DFT results

According to r²SCAN, RhCd in P63/mmc, No. 194 has a V/N of 20.0 A^3/atom.
According to GGA-PBEsol, AlNO4 in P3121 (+4.5% shear strain between [0001] and [1-100]) has a calculated E_g (direct) of 5.607 eV.